DFT results

* monoclinic HfO2 (P21/c), Sn on Hf's site next to a vacancy of O, on the O site with 3 Hf neighbours at a mean 2.08 Å, net spin 0 μB at charge +2 and 1 μB at charge +1, in a metastable form at charge +1: HSE06 (remark: one charge is never the lowest (negative U); such barriers missed their lab check, and real ones can be far lower) classical capture barrier from the configuration-coordinate curves (electron capture at charge +2) 0.19 eV, Marcus capture barrier (electron capture at charge +2) 0.09 eV
* beta-Si3N4 (P63/m), interstitial N, net spin 1 μB at charge -2 and 0 μB at charge -3, in a metastable form at charge -3: r2SCAN (remark: one charge is never the lowest (negative U); the carrier changes its orbital on the way; one vibration describes it poorly; such barriers missed their lab check, and real ones can be far lower) classical capture barrier from the configuration-coordinate curves (electron capture at charge -2) 0.06 eV, Marcus capture barrier (electron capture at charge -2) 0.05 eV, Marcus capture barrier (hole capture at charge -3) 0.11 eV
* c-indium oxide, Cr_In defect, on the In site with 6 O neighbours at a mean 2.19 Å, net spin 2 μB at charge +1 and 3 μB at charge 0, in a metastable form at charge 0: HSE06 (remark: such barriers missed their lab check, and real ones can be far lower) classical capture barrier from the configuration-coordinate curves (electron capture at charge +1) 0.00 eV, Marcus capture barrier (electron capture at charge +1) 0.00 eV
* zinc-blende SiGe, Pd_Si defect, an ordered alloy, net spin 1 μB at charge -1 and 0 μB at charge -2: HISS (remark: the spin is unsure; such barriers missed their lab check, and real ones can be far lower) classical capture barrier from the configuration-coordinate curves (electron capture at charge -1) 0.00 eV, Marcus capture barrier (electron capture at charge -1) 0.00 eV, Marcus capture barrier (hole capture at charge -2) 2.01 eV
* InGaZnO4 (P2/m), Si on Ga's site next to a vacancy of O, with its cations ordered, on the O site with 1 Ga + 3 In neighbours at a mean 2.15 Å, net spin 0 μB at charge +3 and 1 μB at charge +2: HSE06 (remark: one charge is never the lowest (negative U); the pair isn't bound at some charges; from an extrapolated curve; such barriers missed their lab check, and real ones can be far lower) classical capture barrier from the configuration-coordinate curves (electron capture at charge +3) 0.05 eV, Marcus capture barrier (electron capture at charge +3) 0.07 eV, Marcus capture barrier (hole capture at charge +2) 1.20 eV
* monoclinic gallium oxide, v_Ga defect, on the Ga site with 4 O neighbours at a mean 1.84 Å, net spin 3 μB at charge +2 and 2 μB at charge +1: DD-r²SCAN (remark: the same atoms are lower as another defect; the spin is unsure; the host also self-traps holes; such barriers missed their lab check, and real ones can be far lower) classical capture barrier from the configuration-coordinate curves (hole capture at charge +1) 0.01 eV, Marcus capture barrier (hole capture at charge +1) 0.02 eV
* alpha-quartz silica (P3_221, #154), Se_O defect, net spin 2 μB at charge +2 and 1 μB at charge +1, in a metastable form at charge +1: HSE06 (remark: the spin is unsure; the carrier changes its orbital on the way; such barriers missed their lab check, and real ones can be far lower) classical capture barrier from the configuration-coordinate curves (hole capture at charge +1) 0.10 eV, Marcus capture barrier (hole capture at charge +1) 0.08 eV
* diamond-cubic Ge (Fd-3m), interstitial H, net spin 1 μB at charge 0 and 0 μB at charge -1, in a metastable form at charge 0: HISS (remark: one charge is never the lowest (negative U); from an extrapolated curve; such barriers missed their lab check, and real ones can be far lower) classical capture barrier from the configuration-coordinate curves (electron capture at charge 0) 0.31 eV, classical capture barrier from the configuration-coordinate curves (hole capture at charge -1) 0.02 eV
* alpha-gallium nitride, W_i defect, net spin 1 μB at charge +3 and 2 μB at charge +2, in a metastable form at charge +3: HISS (remark: the carrier changes its orbital on the way; from an extrapolated curve; such barriers missed their lab check, and real ones can be far lower) classical capture barrier from the configuration-coordinate curves (hole capture at charge +2) 0.30 eV
* 4H-SiC (P63mc), vacancy of C next to a vacancy of Si, on the hexagonal site of Si and the quasi-cubic site of C, net spin 2 μB at charge 0 and 1 μB at charge -1, in a metastable form at charge -1: HISS (remark: the spin is unsure; from an extrapolated curve; such barriers missed their lab check, and real ones can be far lower) classical capture barrier from the configuration-coordinate curves (electron capture at charge 0) 0.31 eV
* alpha-alumina, Se_O defect, net spin 1 μB at charge +3 and 0 μB at charge +2, in a metastable form at charge +3: DD-r²SCAN (remark: one charge is never the lowest (negative U); such barriers missed their lab check, and real ones can be far lower) classical capture barrier from the configuration-coordinate curves (hole capture at charge +2) 0.13 eV, Marcus capture barrier (hole capture at charge +2) 0.05 eV
* silicon-I, Nb_i defect, net spin 1 μB at charge 0 and 0 μB at charge -1: DD-r²SCAN (remark: such barriers missed their lab check, and real ones can be far lower) classical capture barrier from the configuration-coordinate curves (electron capture at charge 0) 0.13 eV, Marcus capture barrier (electron capture at charge 0) 0.09 eV, Marcus capture barrier (hole capture at charge -1) 2.44 eV